{"compound": "Nb2MoAl", "space_group": "Fm-3m", "method": "SOGGA11", "remark": "without LO-TO splitting", "maximum zone-center phonon frequency (no LO-TO splitting) [cm⁻¹]": 300}
{"compound": "double perovskite Br₆Cs₂NaY", "system": "under biaxial strain of +1.6% in the (001) plane, other dimensions fixed", "method": "DFT (PBEsol)", "remark": "without LO-TO splitting", "maximum zone-center phonon frequency (no LO-TO splitting) [cm⁻¹]": 201}